We ran r2SCAN+rVV10 on r2SCAN geometries on cleavage through a sheet of Re on Cu sites in the (111) plane of Cu (#225) (4.52 Re per nm² or 1 per 4 primitive cells of the plane, neutral cell, cut between atomic planes 2.06 Å apart) (remark: not checked against measurements) and found that its change in unrelaxed cleavage energy per Re atom with respect to the pristine crystal is 0.44 eV, its ideal cleavage strength (rigid separation, estimated at the opening where the r2SCAN stress peaks) is 27.0 GPa and its estimated change in peak cohesive stress (σ_max − σ_max,pure)/σ_max,pure at the r2SCAN peak-traction opening is 12.3 %.

We ran r2SCAN on cleavage through a sheet of Re on Al sites in the (111) plane of Al (#225) (3.63 Re per nm² or 1 per 4 primitive cells of the plane, neutral cell, cut between atomic planes 2.30 Å apart) (remark: not checked against measurements) and found that its change in unrelaxed cleavage energy per Re atom with respect to the pristine crystal is 0.89 eV, its maximum traction under rigid separation is 17.7 GPa and its relative change in peak traction with respect to the pure crystal is 30.1 %.